Calculations on the (100) Hf4VGa3 surface (I4/mcm) (slab thickness = 10.4 Å) with DFT (PBEsol) yield a surface formation energy of 2.1 J m⁻².
Calculations on the (100) Pb7S5Se2 surface (P-1) (slab thickness = 8.2 Å) with HISS (remark: doubtful: it includes the strain energy of another functional's geometry) yield a surface formation energy of 0.3 J m⁻².
With HSE12, we obtain for the (110) D03 Ta3W surface (slab thickness = 4.6 Å) (remark: doubtful: it includes the strain energy of another functional's geometry) a surface formation energy of 3.0 J m⁻².
Calculations on the (010) Pd5NiGeSi2 surface (Amm2) (slab thickness = 5.6 Å) with MACE-MPA-0 (machine-learned potential) yield a surface formation energy of 1.4 J m⁻².
Calculations on the (001) Pd4Au3In2 surface (C2/m) (slab thickness = 8.3 Å) with r²SCAN+rVV10 (remark: doubtful: it includes the strain energy of another functional's geometry) yield a surface formation energy of 1.5 J m⁻².
With HSE06 hybrid DFT, we obtain for the (100) Sc2Cu2Zn3 surface (C2/m) (slab thickness = 12.5 Å) (remark: doubtful: it includes the strain energy of another functional's geometry) a surface formation energy of 1.4 J m⁻².
Calculations on the (110) AuSn5P4 surface (I4/mmm) (slab thickness = 11.1 Å) with HISS (remark: doubtful: it includes the strain energy of another functional's geometry) yield a surface formation energy of 0.4 J m⁻².
Calculations on the (010) surface of Ge3SiC4 (Cm) (13.0 Å film) with DFT-LDA (remark: doubtful: it includes the strain energy of another functional's geometry) yield a surface formation energy of 1.0 J m⁻².
With optB86b-vdW, we obtain for the (100) surface of Y2Pd2In (P4/mbm) (3.8 Å film) (remark: doubtful: it includes the strain energy of another functional's geometry) a surface formation energy of 1.5 J m⁻².
With HSE06 hybrid DFT, we obtain for the (100) Na2CdTiO4 surface (I-4) (slab thickness = 5.1 Å) a surface formation energy of 0.7 J m⁻².
Calculations on the (100) surface of Ir2CuO6 (P42/mnm) (8.9 Å film) with HISS (remark: doubtful: it includes the strain energy of another functional's geometry) yield a surface formation energy of 1.7 J m⁻².
Calculations on the (001) scheelite-type LiLuF4 surface (slab thickness = 10.5 Å) with HISS+SOC (remark: doubtful: it includes the strain energy of another functional's geometry) yield a surface formation energy of 0.7 J m⁻².